Simulation summary

DFT-HSE06 gives LaSb$_2$ in P4/nmm a density of states N(E) averaged over approximately E$_F$ ± 0.4 eV of 0.568 states/eV per atom.
HISS gives NpB$_{12}$ in Fm$\bar{3}$m a density of states N(E) averaged over approximately E$_F$ ± 0.4 eV of 0.110 states/eV per atom, a spin polarisation of the electronic states near the Fermi level of 15.76 % and a highest spin moment of any atom of 2.940 Bohr magnetons.
DFT-PBEsol gives Y5HfN6 in C2/m (at 5 GPa) a density of states N(E) averaged over approximately E$_F$ ± 0.4 eV of 0.119 states/eV per atom.
BEEF-vdW gives In$_2$AlN$_2$As in P3m1 a density of states N(E) averaged over approximately E$_F$ ± 0.4 eV of 0.262 states/eV per atom.
rev-vdW-DF2 gives 4Hc-TaSe$_2$ in P6$_3$mc (+4.5% shear strain between [11-20] and [0001]) a density of states N(E) averaged over approximately E$_F$ ± 0.4 eV of 0.677 states/eV per atom, a total energy per atom referenced to zero strain of 1.761 meV/atom and a shear stress component of 0.530 GPa.
DFT-r2SCAN predicts that Hf$_4$ZrMn$_5$ in P4/mmm (spins alternating (110) planes) has a density of states N(E) averaged over approximately E$_F$ ± 0.4 eV of 1.330 states/eV per atom and a highest spin moment of any atom of 0.909 Bohr magnetons.
DFT-r2SCAN predicts that Hf3ZrFe8 in R3m has a density of states N(E) averaged over approximately E$_F$ ± 0.4 eV of 0.488 states/eV per atom, a spin polarisation of the electronic states near the Fermi level of 0.48 % and a highest spin moment of any atom of 2.469 Bohr magnetons.
mBEEF gives SrOsFeS$_6$ in P$\bar{3}$1m a density of states N(E) averaged over approximately E$_F$ ± 0.4 eV of 0.567 states/eV per atom.
TASK predicts that Cd5CuO6 in P31m has a density of states N(E) averaged over approximately E$_F$ ± 0.4 eV of 0.225 states/eV per atom, a spin polarisation of the electronic states near the Fermi level of -92.51 % and a highest spin moment of any atom of 0.690 Bohr magnetons.
HSE12s gives Pt$_5$Cu$_7$ in Cmmm (on the lattice of Ni5Cu7) a density of states N(E) averaged over approximately E$_F$ ± 0.4 eV of 0.407 states/eV per atom.
AM05 predicts that LaCu$_3$O$_4$ in Pm$\bar{3}$n has a density of states N(E) averaged over approximately E$_F$ ± 0.4 eV of 0.409 states/eV per atom.
AM05 predicts that WCoGe in Pnma (on the lattice of TiCoGe) has a density of states N(E) averaged over approximately E$_F$ ± 0.4 eV of 0.752 states/eV per atom.
DFT-r2SCAN gives CoNiAgAl$_3$ in I4/mmm (I4/mmm order with 100% unlike pairs) a density of states N(E) averaged over approximately E$_F$ ± 0.4 eV of 0.500 states/eV per atom.
DFT-PBEsol gives RuNi2Pt2Pd in P4/mmm a density of states N(E) averaged over approximately E$_F$ ± 0.4 eV of 1.481 states/eV per atom, a spin polarisation of the electronic states near the Fermi level of -24.71 %, a highest spin moment of any atom of 0.564 Bohr magnetons and an E − E(I$\bar{4}$m2 ordering) of 5.183 meV/atom.
DFT-r2SCAN gives Sc7Pd2Te2 in Imm2 a density of states N(E) averaged over approximately E$_F$ ± 0.4 eV of 0.863 states/eV per atom.
DFT-PBEsol predicts that WCr$_3$P$_6$Sb$_2$ in Cm (remark: doubtful: the average over energy may be far from the value at the Fermi level itself, and can even change the other way) has a density of states N(E) averaged over approximately E$_F$ ± 0.4 eV of 0.358 states/eV per atom.
DFT-PBEsol gives AgS in C2/c a density of states N(E) averaged over approximately E$_F$ ± 0.4 eV of 0.382 states/eV per atom, a Voigt–Reuss–Hill shear modulus of 14.27 GPa, a polycrystalline Young's modulus (Hill) of 39.07 GPa, a ν (Hill average) of 0.368, a polycrystalline longitudinal sound velocity of 3.354 km s⁻¹ and a v$_t$ (polycrystal) of 1.531 km s⁻¹.
DFT-PBEsol predicts that HfTiPd$_2$Ni$_2$Al$_2$ in Pmn2$_1$ (+2% biaxial strain in the (001) plane) has a density of states N(E) averaged over approximately E$_F$ ± 0.4 eV of 0.695 states/eV per atom, a total energy per atom referenced to zero strain of 5.480 meV/atom and an average of the two in-plane principal stresses (tension taken as positive) of 3.500 GPa.
DFT-PBEsol predicts that Y$_8$C$_2$BiPb$_3$ in Amm2 has a density of states N(E) averaged over approximately E$_F$ ± 0.4 eV of 0.457 states/eV per atom, a Voigt–Reuss–Hill shear modulus of 37.08 GPa, a polycrystalline Young's modulus (Hill) of 94.30 GPa, a ν (Hill average) of 0.272, a polycrystalline longitudinal sound velocity of 4.050 km s⁻¹ and a v$_t$ (polycrystal) of 2.268 km s⁻¹.
optPBE-vdW gives MgMnCu$_4$Zn$_2$ in P4/mmm (+3% biaxial strain in the (100) plane) a density of states N(E) averaged over approximately E$_F$ ± 0.4 eV of 0.374 states/eV per atom and a highest spin moment of any atom of 3.527 Bohr magnetons.
DFT-r2SCAN gives TaO in I$\bar{4}$m2 (remark: doubtful) a density of states N(E) averaged over approximately E$_F$ ± 0.4 eV of 0.610 states/eV per atom.
DFT-PBEsol gives ScIn$_2$S$_4$ in Imma (+1.5% shear strain between [100] and [001]) a density of states N(E) averaged over approximately E$_F$ ± 0.4 eV of 0.396 states/eV per atom, a total energy per atom referenced to zero strain of 0.401 meV/atom and a shear stress component of 0.378 GPa.
DFT-HSE06 predicts that HfPdMn in I4mm has a density of states N(E) averaged over approximately E$_F$ ± 0.4 eV of 0.463 states/eV per atom and a highest spin moment of any atom of 4.213 Bohr magnetons.
r2SCAN+D3(BJ) gives Mo4ReS9Te in Cm (-2.4% biaxial strain in the (001) plane) a density of states N(E) averaged over approximately E$_F$ ± 0.4 eV of 0.406 states/eV per atom, a spin polarisation of the electronic states near the Fermi level of 17.96 % and a highest spin moment of any atom of 0.502 Bohr magnetons.